Computed values

SCAN+rVV10 run on HfO6Zr5 (space group P-62m) finished: mixing enthalpy with respect to P-62m ZrO and P-62m HfO = -4.927 meV per atom
PET-OMAD-S (machine-learned potential) run on Ga2Pd2ScY (space group P-3m1) finished: bulk elastic modulus = 98 GPa
r²SCAN run on CoSiZr (space group P2_1/m), Al_Si (next to 3 Co and 6 Zr), 1 in every 12 substituted finished: unit-cell parameter a = 6.350 angstrom, b = 3.852 angstrom, length of lattice vector c = 10.86 angstrom, mean distance between the dopant and its 9 nearest neighbours = 2.658 angstrom, per-atom volume change ΔV/V0 = 0.694 %
PET-OMat-S (machine-learned potential) run on Ag3Ca4Ge (space group R-3m), Bi_Ge, 1 in every 4 substituted finished: ΔE_sub = -0.30 eV
HSE run on LiNaO2Zn (space group C2/m), (100) facet, 5.3 Å slab finished: calculated smallest valence-to-conduction band gap at the same k-point = 3.383 eV
HISS run on B3V (space group R-3m), neutral Va_B (4-fold site), simulation box of 32 atoms finished: density of states within about 0.4 eV of the Fermi energy = 0.194 states/eV per atom
WC run on Pb4S5Sn (space group I4/m) (remark: doubtful: the gap is so narrow that the bands may be crossed or inverted) finished: calculated smallest valence-to-conduction band gap at the same k-point = 0.036 eV
GGA-PBEsol run on GeSi2Ti2V (space group Cmmm), (100) facet, 10.6 Å slab finished: work function Φ = 4.08 eV
SevenNet-0 (machine-learned potential) run on C2GeTi4Zn (space group P-6m2), B_C, 1 in every 8 substituted finished: ΔE_sub = 1.37 eV
r²SCAN run on AlBiCa2O6 (space group P2_1/c), (010) facet, 5.6 Å slab finished: surface formation energy = 1.21 J m-2
r2SCAN+SOC run on BaIn6Ir4 (space group I-42m), (001) facet, 9.9 Å slab (remark: doubtful: it includes the strain energy of another functional's geometry) finished: surface formation energy = 1.26 J m-2
LDA run on As6BGaIn4 (space group Pm) finished: volume = 23.7 A^3/atom
GGA-PBEsol run on Ge2Ni3Si2Zr (space group Pm), neutral v_Si (10-fold site), simulation box of 32 atoms (remark: doubtful: a label or description may not fit the structure that was computed) finished: density of states within about 0.4 eV of the Fermi energy = 0.497 states/eV per atom
rMS-RPBEl run on Al2InPo4Tl (space group I422) finished: volume = 33.1 A^3/atom
HSE03+SOC run on Cd2S2TeZn (space group P3m1), (11-20) facet, 10.4 Å slab finished: E_vac − E_CBM = 3.88 eV
GGA-PBEsol run on IrNi5CuAu (space group Immm) finished: unit-cell parameter a = 5.103 angstrom, b = 5.236 angstrom, length of lattice vector c = 7.111 angstrom, mass density = 13.04 g/cm^3, average nearest-neighbor distance ⟨dNN⟩ = 2.550 angstrom, average distance from Cu to its 12 nearest neighbors = 2.561 angstrom
HLE17 run on C4NSc8 (space group R-3m) (remark: doubtful: the average over energy may be far from the value at the Fermi level itself, and can even change the other way) finished: density of states within about 0.4 eV of the Fermi energy = 0.603 states/eV per atom
r²SCAN run on Nb5RhTa4 (space group P4/mmm), (110) facet, 9.2 Å slab finished: density of states within about 0.2 eV of the Fermi energy = 1.075 states/eV per atom
GGA-PBEsol run on Ir4Ni (space group I4/m) finished: min. optical phonon freq. at Γ (imag. as negative) = 131.8 1/cm
revTPSS run on BiSbIn6S12 (space group Pm) (remark: doubtful: it includes the strain energy of another functional's geometry) finished: enthalpy of formation = -0.51 eV/atom
HSE run on Al5Co4Mn (space group P4/mmm) finished: calculated bandgap = 0.00 eV
r²SCAN run on Al5Ba5Si (space group P-6m2), neutral v_Ba (16-fold site), 44-atom simulation cell, with respect to the elemental phases (remark: doubtful) finished: energy of formation = 1.49 eV
GGA-PBEsol run on Fe3Si (space group P4/mmm), neutral v_Si, simulation box of 32 atoms (remark: doubtful) finished: total spin moment per cell = 32.93 μB
revPBE0 run on In3GaTe2Se2 (space group P3m1) finished: calculated max. energy gap near EF = 1.217 eV, calculated energy separation between the highest filled and lowest empty states = 1.217 eV
WC run on bct Sn (space group I4/mmm), (001) facet, 11.8 Å slab (remark: doubtful) finished: density of states within about 0.2 eV of the Fermi energy = 0.618 states/eV per atom
optB88-vdW run on AgGa4Zn7 (space group P-3m1) finished: density of states within about 0.4 eV of the Fermi energy = 0.269 states/eV per atom
r²SCAN run on As4Fe4PSb3 (space group Cm) finished: mass density = 7.712 g/cm^3, average nearest-neighbor distance ⟨dNN⟩ = 2.380 angstrom, unit-cell parameter a = 10.85 angstrom, b = 5.933 angstrom, length of lattice vector c = 8.109 angstrom, β angle of the conventional unit cell = 130.7 °
HSE run on As4In2SnZn (space group I-42m), P_As, 1 in every 16 substituted finished: ΔE_sub = 0.07 eV
HSE run on Br6LiRb2Rh (space group P-3m1), (10-10) facet, 18.9 Å slab finished: E_vac − E_CBM = 3.28 eV
r²SCAN run on Fe3PW2 (space group P6_3/mmc), neutral v_P, simulation box of 36 atoms finished: density of states within about 0.4 eV of the Fermi energy = 0.655 states/eV per atom, degree of spin polarisation around EF = -2.23 %, total spin moment per cell = 44.6 μB, maximum spin magnetic moment on a single atom = 2.576 μB
r²SCAN run on Ag2BaP2Sr (space group P-3m1), Te_P, 1 in every 8 substituted finished: calculated max. energy gap near EF = 0.432 eV, calculated energy separation between the highest filled and lowest empty states = 0.000 eV
PET-OMAD-S (machine-learned potential) run on BCu2Se3 (space group Cmc2_1), (100) facet, 11.0 Å slab finished: surface formation energy = 0.37 J m-2